First-principles data

trigonal TiMo2SiC4 (P3m1); SevenNet-l3i5 (machine-learned potential) (remark: doubtful: it relaxed to a cell whose proportions differ from the given one's by over 8%; without LO-TO splitting); ω_max(Γ): 788 cm⁻¹
rhombohedral ZnInPS (R3m); r2SCAN (remark: doubtful); static ε_r: 11.1